First-principles data

At the PBEsol level, the (100) Cu3Al5 surface (C2/m, no. 12) (slab thickness = 9.2 Å) shows a work function φ of 4.40 eV.

According to mBEEF, a neutral Sn vacancy (next to 3 C and 1 Si) in Sn2Si7C (R3m) (40-atom cell, from the pure elements) (remark: doubtful: it includes the strain energy of another functional's geometry) has an E_form of 3.95 eV.

At the BEEF-vdW level, Mg substituting for Mn in MnSnF6 (P-1) (1 in 4) shows a total magnetization of the cell of 5 Bohr magnetons and a max. atomic spin moment m_s of 4.594 Bohr magnetons.

At the PBEsol level, a neutral ruthenium antisite on the aluminum site (Ru_{Al}) (next to 2 Co, 4 Rh and 2 Ru) in Ru2Rh3CoAl6 (I4/mmm, no. 139) (vs. pure elements, 24 atoms/cell) shows an E_form of 3.13 eV.

According to r2SCAN, a lutetium atom occupying a magnesium lattice site (Lu_{Mg}) in AlB2-type magnesium diboride (1/24 substitution) has a density of states within about 0.4 eV of the Fermi energy of 0.208 states/eV per atom.

According to r2SCAN+SOC, a neutral palladium antisite on the germanium site (Pd_{Ge}) (4-fold site) in La2Pd4InGe3 (P-4m2, no. 115) (vs. pure elements, 30 atoms/cell) (remark: doubtful: it includes the strain energy of another functional's geometry) has an E_form of 0.26 eV.

At the r2SCAN+rVV10 level, the (11-20) La2ZnCrO6 surface (R-3, no. 148) (slab thickness = 5.5 Å) (remark: doubtful: the result may have an error that comes from the set-up or the analysis) shows a max. atomic spin moment m_s of 1.634 Bohr magnetons.

According to HSE06, Sr2ZnPAs (Cmc21) has an E_f of -1.07 eV/atom.

According to r2SCAN, the (010) Sc4HfN5 surface (Immm, no. 71) (slab thickness = 6.7 Å) has an average nearest-neighbor distance of 2.197 Å, a slab thickness d between the centres of the outermost atoms of 4.495 Å and a shortest interatomic contact of 2.111 Å.

According to HSE06, a neutral titanium vacancy (V_{Ti}) (next to 6 N) in Ti4NbCN4 (I4/mmm, no. 139) (cell size N_atoms = 50) has a density of states within about 0.4 eV of the Fermi energy of 0.282 states/eV per atom.

According to r2SCAN, the (100) MoPd7 surface (I4/mmm, no. 139) (slab thickness = 7.8 Å) has a density of states within about 0.2 eV of the Fermi energy of 0.869 states/eV per atom.

At the HSE06 level, the (010) KTl2Br3 surface (Immm, no. 71) (slab thickness = 16.4 Å) shows an average nearest-neighbor distance of 3.271 Å, a slab thickness d between the centres of the outermost atoms of 13.33 Å and a shortest interatomic contact of 3.220 Å.

According to r2SCAN, the (110) WMoAl2 surface (P4mm, no. 99) (slab thickness = 4.6 Å) has a density of states within about 0.2 eV of the Fermi energy of 0.338 states/eV per atom.

At the HSE06 level, the (110) LiCu2Si surface (Fm-3m, no. 225) (slab thickness = 6.0 Å) (remark: doubtful: it includes the strain energy of another functional's geometry) shows a surface energy γ of 1.23 J/m².

According to r2SCAN, a lanthanum atom occupying a strontium lattice site (La_{Sr}) in åkermanite-type Sr2CuSi2O7 (1/8 substitution) has a unit cell dimension a of 8.117 Å, a lattice constant c of 5.059 Å, a mean distance between the dopant and its 8 nearest neighbours of 2.580 Å and a relative change in volume per atom of 0.019 %.

According to MEAM (force field), the (11-20) surface of cobalt metal (Co) (P6/mmm, no. 191) (slab thickness = 9.7 Å) has a surface energy γ of 2.09 J/m². Experimentally, Co (Fm-3m) has a mean surface energy of 2.282 J/m² (high temperature, near melting point).